Task: estimate the an independent-particle absorption spectrum (r²SCAN+rVV10, shifted to HSE06's gap) result for monoclinic ordered Ba0.5Sr0.5S2 (space group C2, monoclinic) (gap: HSE06, wavelength: 589, thickness: 500).
Answer: calculated blueshift of the optical absorption onset from the electronic band gap 0.35 eV, variation of the optical absorption onset with polarisation 0.25 eV, absorption coefficient at 589 nm 0.00 per μm, theoretical maximum solar cell efficiency for a film 500 nm thick 5.3 %, index of refraction at 589 nm 2.31 and double refraction for 589 nm light 0.513

Q: What does an independent-particle absorption spectrum (r²SCAN+D4, shifted to HSE06's gap) give for AcTeBr (space group Pnma) (gap: HSE06, wavelength: 589, thickness: 500)?
A: The calculated blueshift of the optical absorption onset from the electronic band gap is 0.83 eV, the variation of the optical absorption onset with polarisation is 0.72 eV, the absorption coefficient at 589 nm is 0.08 per μm, the theoretical maximum solar cell efficiency for a film 500 nm thick is 9.0 %, the index of refraction at 589 nm is 2.75 and the double refraction for 589 nm light is 0.120.

As measured, NaMnF3 (distorted perovskite, Pnma) has a refractive index of 1.425 (at 589 nm).
Q: What does an independent-particle absorption spectrum (r²SCAN+U, shifted to HSE06's gap) give for orthorhombic sodium trifluoromanganate (space group Fddd, orthorhombic) (gap: HSE06, wavelength: 589, thickness: 500)?
A: The calculated blueshift of the optical absorption onset from the electronic band gap is 1.29 eV, the variation of the optical absorption onset with polarisation is 0.55 eV, the absorption coefficient at 589 nm is 0.00 per μm, the theoretical maximum solar cell efficiency for a film 500 nm thick is 0.0 %, the index of refraction at 589 nm is 1.39 and the double refraction for 589 nm light is 0.015.

Q: What does an independent-particle absorption spectrum (r²SCAN+rVV10, shifted to HSE06's gap) give for trigonal Ca1 Cl4 Ge2 (space group P-3m1, trigonal) (gap: HSE06, wavelength: 589, thickness: 500)?
A: The calculated blueshift of the optical absorption onset from the electronic band gap is 0.00 eV, the variation of the optical absorption onset with polarisation is 3.27 eV, the absorption coefficient at 589 nm is 6.04 per μm, the theoretical maximum solar cell efficiency for a film 500 nm thick is 33.4 %, the index of refraction at 589 nm is 2.14 and the double refraction for 589 nm light is 0.223.

Q: What does an independent-particle absorption spectrum (r²SCAN+rVV10, shifted to HSE06's gap) give for triclinic Br1 Cl5 Pd3 (space group P-1, triclinic) (gap: HSE06, wavelength: 2000, thickness: 500)?
A: The calculated blueshift of the optical absorption onset from the electronic band gap is 0.51 eV, the variation of the optical absorption onset with polarisation is 0.18 eV, the absorption coefficient at 2000 nm is 0.00 per μm, the theoretical maximum solar cell efficiency for a film 500 nm thick is 8.3 %, the index of refraction at 2000 nm is 2.19 and the double refraction for 2000 nm light is 0.619.

Task: estimate the an independent-particle absorption spectrum (r²SCAN, shifted to HSE06's gap) result for hexagonal Ca2 Cu1 P3 Zn2 (space group P63/mmc, hexagonal) (gap: HSE06, wavelength: 589, thickness: 500).
Answer: calculated blueshift of the optical absorption onset from the electronic band gap 1.45 eV, variation of the optical absorption onset with polarisation 0.49 eV, absorption coefficient at 589 nm 0.37 per μm, theoretical maximum solar cell efficiency for a film 500 nm thick 6.7 %, index of refraction at 589 nm 3.57 and double refraction for 589 nm light 0.185

Task: estimate the an independent-particle absorption spectrum (r²SCAN+rVV10, shifted to HSE06's gap) result for monoclinic ordered Mg0.5Cd0.5I2 (space group Cm, monoclinic) (gap: HSE06, wavelength: 589, thickness: 500).
Answer: calculated blueshift of the optical absorption onset from the electronic band gap 0.39 eV, variation of the optical absorption onset with polarisation 0.30 eV, absorption coefficient at 589 nm 0.00 per μm, theoretical maximum solar cell efficiency for a film 500 nm thick 0.6 %, index of refraction at 589 nm 2.05 and double refraction for 589 nm light 0.049

Q: What does r²SCAN+rVV10 give for tetragonal bismuth(III) oxyiodide (space group P4/nmm, tetragonal) (gap: own, wavelength: 450, thickness: 500)?
A: The calculated blueshift of the optical absorption onset from the electronic band gap is 0.53 eV, the calculated Kane energy EP of the lowest direct interband transition is 0.00 eV, the variation of the optical absorption onset with polarisation is 0.39 eV, the absorption coefficient at 450 nm is 4.35 per μm, the theoretical maximum solar cell efficiency for a film 500 nm thick is 11.2 % and the index of refraction at 450 nm is 3.44.